Simulation summary

At the HSE06 hybrid DFT level, KO3 (I4/mcm) shows a high-frequency dielectric constant of 2.24, an optical index n of 1.50, a refractive index anisotropy (Δn) of 0.198, a R (below Eg) of 0.039 and an electronic polarizability of 4.57 Å³ per formula unit. According to r2SCAN meta-GGA, La2GeS5 (P21/c) has a high-frequency dielectric constant of 6.53, an ionic part of the relative permittivity of 9.05, an optical index n of 2.56, a refractive index anisotropy (Δn) of 0.114, a R (below Eg) of 0.191 and an electronic polarizability of 29.7 Å³ per formula unit. At the HSE06 hybrid DFT level, SrZnF5 (C2/c, #15) shows a high-frequency dielectric constant of 2.98, an optical index n of 1.73, a refractive index anisotropy (Δn) of 0.307, a R (below Eg) of 0.071 and an electronic polarizability of 10.5 Å³ per formula unit. According to HSE06 hybrid DFT, Ni4Mo4O17(O2) (P1, #1) has a high-frequency dielectric constant of 3.35, an optical index n of 1.83, a refractive index anisotropy (Δn) of 0.063, a R (below Eg) of 0.086 and an electronic polarizability of 42.7 Å³ per formula unit. According to HSE06 hybrid DFT, B2S2O9 (C2, #5) has a high-frequency dielectric constant of 2.54, an optical index n of 1.60, a refractive index anisotropy (Δn) of 0.035, a R (below Eg) of 0.053 and an electronic polarizability of 11.0 Å³ per formula unit. According to HSE06 hybrid DFT, AlVO4 (Cmcm) has a high-frequency dielectric constant of 3.69, an optical index n of 1.92, a refractive index anisotropy (Δn) of 0.060, a R (below Eg) of 0.099 and an electronic polarizability of 7.29 Å³ per formula unit. According to HSE06 hybrid DFT, C2H3CuN4 (P21/c, #14) has a high-frequency dielectric constant of 3.27, an optical index n of 1.81, a refractive index anisotropy (Δn) of 0.266, a R (below Eg) of 0.083 and an electronic polarizability of 9.29 Å³ per formula unit. At the HSE06 hybrid DFT level, CaLaMnNbO6 (Pc, #7) shows a high-frequency dielectric constant of 4.47, an optical index n of 2.11, a refractive index anisotropy (Δn) of 0.027, a R (below Eg) of 0.128 and an electronic polarizability of 16.4 Å³ per formula unit. At the r2SCAN meta-GGA level, cesium trifluoromethanolate (P21/c, #14) shows a high-frequency dielectric constant of 1.98, an ionic part of the relative permittivity of 3.23, an optical index n of 1.41, a refractive index anisotropy (Δn) of 0.015, a R (below Eg) of 0.029 and an electronic polarizability of 6.40 Å³ per formula unit. At the r2SCAN and r2SCAN+rVV10 level, LaAgTe2 (P21/c, #14) shows a high-frequency dielectric constant of 10.7, an ionic part of the relative permittivity of 8.57, an optical index n of 3.27, a refractive index anisotropy (Δn) of 0.184, a R (below Eg) of 0.282 and an electronic polarizability of 21.7 Å³ per formula unit. According to r2SCAN+U, CoAsO4 (I41md, #109) has a high-frequency dielectric constant of 5.85, an ionic part of the relative permittivity of 7.84, an optical index n of 2.42, a refractive index anisotropy (Δn) of 0.212, a R (below Eg) of 0.172 and an electronic polarizability of 7.91 Å³ per formula unit. Experimentally, Rb2SiF6 (Fm-3m) has a refractive index of 1.3534 (at 589 nm). According to r2SCAN meta-GGA, rubidium silicofluoride (Fm-3m, #225) has a high-frequency dielectric constant of 1.88, an ionic part of the relative permittivity of 2.81, an optical index n of 1.37, a refractive index anisotropy (Δn) of 0.000, a R (below Eg) of 0.025 and an electronic polarizability of 8.07 Å³ per formula unit.